DFT results

HSE gives Be$_2$MgP$_2$ in P$\bar{3}$m1, No. 164 a calculated minimum vertical gap between the valence and conduction bands of 3.51 eV.

HSE gives PO$_2$ in P2$_1$/m, No. 11 a calculated minimum vertical gap between the valence and conduction bands of 5.76 eV.

r²SCAN+U gives IrGaFe$_2$O$_6$ in Ibca, No. 73 a calculated minimum vertical gap between the valence and conduction bands of 1.23 eV.

r²SCAN+rVV10 predicts that Mg3O2Se in P4/mmm has a calculated minimum vertical gap between the valence and conduction bands of 2.13 eV.

r²SCANh predicts that K2TiTe3 in #36 has a calculated minimum vertical gap between the valence and conduction bands of 1.30 eV, a calculated energy gap including spin-orbit interaction of 1.24 eV, a crystallographic density D$_x$ of 3.74 g/cm3 and an energy relative to competing phases of 20 meV atom⁻¹.

HSE predicts that SnS3 in P21/m has a calculated minimum vertical gap between the valence and conduction bands of 1.03 eV.

HSE predicts that Al$_2$MnO$_5$ in C2/c, No. 15 has a calculated minimum vertical gap between the valence and conduction bands of 3.26 eV, a crystallographic density D$_x$ of 4.39 g/cm3 and an energy relative to competing phases of 14 meV atom⁻¹.

r²SCAN+U gives MnSiO$_3$ in P2$_1$/c, No. 14 a calculated minimum vertical gap between the valence and conduction bands of 3.30 eV.

HSE gives TiCuLa$_2$O$_6$ in Pca2$_1$, No. 29 a calculated minimum vertical gap between the valence and conduction bands of 3.27 eV, a crystallographic density D$_x$ of 6.23 g/cm3 and an energy relative to competing phases of 110 meV atom⁻¹.

r²SCAN+rVV10 gives BiSb2Se5 in C2/m a calculated minimum vertical gap between the valence and conduction bands of 0.89 eV.

r²SCAN predicts that CrBaS$_3$ in P2$_1$2$_1$2$_1$, No. 19 has a calculated minimum vertical gap between the valence and conduction bands of 0.51 eV.

HSE gives Mo$_2$WN$_6$ in P$\bar{6}$2m, No. 189 a calculated minimum vertical gap between the valence and conduction bands of 1.66 eV.